crystal	symmetry	functional	remark	result
CsCuSe	Cmcm	MACE-MPA-0 (machine-learned potential)	doubtful: the cell is unstable against strain in DFT	Hill shear modulus 4.35 GPa; E_Hill 11.75 GPa; Poisson's ratio from the Hill-averaged bulk and shear moduli 0.350; polycrystalline longitudinal elastic wave velocity vl 2.338 km/s; speed of sound (shear waves, polycrystal) 1.124 km/s; Debye temperature derived from elastic moduli 106.4 K
ordered Mg₀.₈Zn₀.₂S₀.₆Se₀.₄	R3m	PET-OMAD-S (machine-learned potential)	-	elastic stiffness constant C44 13.87 GPa; Poisson's ratio from the Hill-averaged bulk and shear moduli 0.356; polycrystalline longitudinal elastic wave velocity vl 5.107 km/s; speed of sound (shear waves, polycrystal) 2.417 km/s; Debye temperature derived from elastic moduli 283.9 K
Cs₂PdH₃Cl	Amm2	AM05	-	volume per atom 25.6 Å3/atom
TiAuB	P3̄m1	DFT-r2SCAN	-	E_form -0.70 eV per atom